| Compound | Case | Method | Remark | Result |
|---|---|---|---|---|
| Ia-3 phase of In2O3 in which niobium substitutes for 6.25% of the indium atoms (1.9×10²¹ dopants per cm³) | uncharged dopants in a regular array, each next to 6 oxygen atoms, r2SCAN lattice as before doping, point symmetry 2 at the dopant, SOC ignored | HSE06 on r2SCAN geometries | not checked against measurements; another form is close in energy, and other methods may prefer it; unreliable, as the coarse k-mesh may polarize the carriers falsely | valence-band-edge spin splitting ΔE_v (minority − majority) 0.013 eV; CBM spin splitting (minority − majority) -0.121 eV |
| oxygen vacancy near the a-Al2O3/a-SiO2 interface | 5.2 Å into the amorphous Al2O3 from interface 1, total charge 0, reaction: among the atoms of the O vacancy + H2, a step that breaks Al-O, Al-H, Al-H, Al-O, Al-H and Al-O and forms Al-O, Al-O, Al-O and Al-H | RPBE | one path at one site in one model; the products have a lower arrangement; the end differs between HSE06 and r2SCAN; not checked against measurements | E_FS − E(site⁰) − E(H2, gas) -0.24 eV |
| clean Mo(110) | band of the umbrella of CH3 bonded to C (mixed with the antisymmetric deformation of CH3 bonded to C; the lower in wavenumber of 2 such; one mode per cell) at the reacting site before the step Et* → CH2=CH2* + H* (earlier: Et is adsorbed alone), simulation cell of 1.1 nm² | rev-vdW-DF2 | not checked against measurements | infrared intensity I_⊥ (per cell, field perpendicular to the surface plane) 3.7 km/mol |
| dissociation of adsorbed AlH2Cl into AlHCl* and H* on Al-terminated ZrAl3(110) (D0₂₃ structure) | - | r2SCAN+rVV10//rev-vdW-DF2 | this method puts whole depositions too far uphill | energy change of the surface reaction, each species adsorbed on its own 0.23 eV |